Simulation summary

crystal & symmetry & case & theory & distance from He to its nearest atom (in the bulk, charge 0) [Å] & Löwdin charge of He (in the bulk, charge 0) [e] & relaxation volume (in the bulk, charge 0) [Å³] \\
\hline
CSi & P6₃mc & He in an interstitial site at the C core of the sessile vacancy-type Frank partial, 4H polytype, b = 1/4[0001], line direction ⟨11-20⟩, fault plane (0001), lowest-energy core found, one defect every 12.3 Å along the line & DFT (r2SCAN) & 2.01 & 0.11 & 3.5 \\